DFT results

Crystal	Symmetry	Case	Method	Remark	Result	lab value
pyrite-type PtSb2	Pa-3	-	HSE06	-	calculated Eg (direct) 0.32 eV	smallest direct gap 0.4 eV
CrB-type ScSi	-	no spin	r2SCAN	-	ΔHf -0.9 eV/atom	-
calcite-type GaBO3	-	neutral v_O, O-rich	r2SCAN	-	defect formation enthalpy ΔHf 6.4 eV	-
rhombohedral Ti6N	R-3, No. 148	-	r2SCAN	-	rigidity modulus 55 GPa; Young's modulus E 146 GPa	-
Sc3Ni6Pb5	Immm	-	r2SCAN	-	ΔHf -0.2 eV/atom	-
hexagonal ErFe3Ge2	P6_3/mmc, No. 194	-	r2SCAN	4f moments left out; the magnetic order is undecided	net magnetization 0.0 μB/atom	-
hexagonal Ta2CuGa3	P6_3/mmc, No. 194	(10-11)-oriented surface	PBEsol	-	WF 4.4 eV	-
rhombohedral BiInS2	R-3m, No. 166	(0001)-oriented surface	r2SCAN	-	surface energy γ 0.1 J/m²	-